DFT results

Compound & Symmetry & Method & Softest optical mode frequency at q = 0 (negative if unstable) [cm^-1] \\
\hline
Ru2MoW & Pmmm, no. 47 & PET-OMat-S (machine-learned potential) & 79.84 \\